| Crystal | Space group | Case | Method | Remark | Result |
|---|---|---|---|---|---|
| reaction MoCp(CO)2(NO)(g) + 4 HCOOH(g) → Mo(s) + 11 CO(g) + 13/2 H2(g) + 1/2 N2(g) | - | - | r²SCAN+rVV10//rev-vdW-DF2 | this method missed its lab check, putting depositions too far uphill | electronic reaction energy 12.32 eV; reaction free energy with each gas at 1 bar (200 °C) 1.73 eV; reaction free energy with each gas at 1 bar (300 °C) -0.09 eV; reaction free energy with each gas at 1 bar (400 °C) -1.91 eV |
| RuAl | Pm-3m | Fe on Al's site at the top of the slip by [001] on (110) | r2SCAN | this method probably overstates the magnetism | Bader charge of Fe (on the site nearest the fault plane) 0.49 e; distance from Fe to its nearest atom (on the site nearest the fault plane) 2.437 Å; Bader charge of Fe (far from the fault) 0.53 e; distance from Fe to its nearest atom (far from the fault) 2.552 Å |
| bare W(110) | - | reaction Hf(OtBu)4 → C16H35HfO4* + H* (by C-H scission; Hf(OtBu)4 = tetrakis(tert-butoxo)hafnium) at a full inhibitor layer of bis(dimethylamino)dimethylsilane (bound by SiMe2(NMe2)2 → SiC4H12N* + C2H6N*; 1.3 per nm²), 1.48 nm² cell, gas at 10 Pa | transition-state theory on optB88-vdW//r²SCAN+rVV10 | not checked against measurements; assumes that the H is carried off; the inhibitors move aside, over an unknown barrier; with estimated vibrations | log10 of the net rate per site in s⁻¹, ignoring competing reactions (150 °C) -11.7; log10 of the net rate per site in s⁻¹, ignoring competing reactions (250 °C) -10.9; log10 of the net rate per site in s⁻¹, ignoring competing reactions (350 °C) -10.3 |
| a free-standing (101) film of 4 cation layers cut from polar orthorhombic (Pca21) HfO2 | - | polar axis c, with 1 × (F⁻ added on the positive face and O replaced by F on the negative face) per 36 Å² cell | r²SCAN+rVV10 | not checked against measurements | change from the bulk in the spacing between cation layers 1 and 2 (counted from the polarization's positive face) -12.1 %; change from the bulk in the spacing between cation layers 2 and 3 (counted from the polarization's positive face) 9.6 %; change from the bulk in the spacing between cation layers 3 and 4 (counted from the polarization's positive face) -12.3 % |
| polar Pca2₁ Hf0.5Zr0.5O2 with cation-site fractions of 6.25% Y and 6.25% Ta | - | stress-free, one quasi-random Hf14Zr14Y2Ta2O64 cell | r²SCAN+rVV10 | - | mean static permittivity (at fixed strain) 23.4; static permittivity along the long axis a (at fixed strain) 20.5; static permittivity along b (at fixed strain) 25.6; static permittivity along the polar axis c (at fixed strain) 24.2 |
| monoclinic ZrO2(010) between TiN(001) electrodes with 5.5 more O per nm² | - | Ti atom (bonded to 2 O at 1.81 to 2.21 Å and 4 N at 2.06 to 2.22 Å; 2.2 Å from the defect's centre; in the electrode's outer plane) at an N vacancy (in the electrode's outer plane) in a stack | r2SCAN | one small model of the interface; includes a wider rearrangement of the stack; atoms move off their sites | Bader charge of Ti (ground state) 2.06 e |
| titanium trialuminide (213) | I4/mmm, no. 139 | outer planes as cut: Al/Ti/Al/Al at depths of 0.0/0.4/0.7/1.1 Å, axes: 3.8 × 3.8 × 8.6 Å | optB88-vdW//rev-vdW-DF2 | not checked against measurements | work function 4.3 eV |
| amorphous In2O3 | - | In atom (bonded to 5 O and 1 H; to 4 O without the defect; 2.04 Å from the defect) at interstitial H (charge -1; as H on metal; nearest metals In at 1.9 Å, In at 2.0 Å, In at 2.9 Å, In at 3.1 Å and In at 3.1 Å) | r2SCAN | not checked against measurements; a learned potential made the glass; usually not the lowest form at this charge; without the cell's charged background, about 0.2 eV higher per unit of positive charge; with the core hole its sign may differ | initial-state In 1s binding-energy shift (relative to its element's mean in the defect-free film) 0.22 eV; initial-state In 1s binding-energy shift (relative to the same atom without the defect) -0.14 eV |
| SiH2/NiSi(010), clean surface, Pnma setting (b shortest) | - | coverage 0.89 per nm², reacted: split into SiH (on Ni and Si) and H (on Ni), 1 Si-H bond opened | vdW-DF2 | not checked against measurements; the thin slab distorts; the surface is metastable, as it has a lower form; other products may be lower | reactive adsorption energy from the gas (negative if exothermic) -2.46 eV |
| initially bare α-quartz SiO2(0001), closed by siloxane bridges, after replacing 3.5 O per nm² by 2 Cl each | - | 1.44 nm² cell | r²SCAN+rVV10 | a rebuilt layer, which a real surface needn't reach | number of broken back bonds in the cell 2 |
| Ge (Fd-3m) with N on 1.56% of the Ge sites (6.8×10²⁰ cm⁻³) | - | periodic array of neutral dopants, at the undoped r2SCAN lattice, no spin-orbit coupling, conduction band edge taken at L | LAK on r²SCAN geometries | not checked against measurements | energy of the conduction valley at Γ relative to the band edge (undoped host) 0.032 eV; energy of the conduction valley at 0.81 of the way from Γ to X relative to the band edge (undoped host) 0.301 eV |
| self-standing TiO2(100) film of 3 cationic layers derived from the bulk brookite structure | - | indexed on a 9.2 × 5.4 × 5.1 Å cell, bare | r²SCAN+rVV10 | not checked against measurements | polar displacement of the cations relative to the anions in the film's middle (in-plane magnitude) 0.068 Å; polar displacement of the cations relative to the anions in the film's middle (out-of-plane magnitude) 0.000 Å |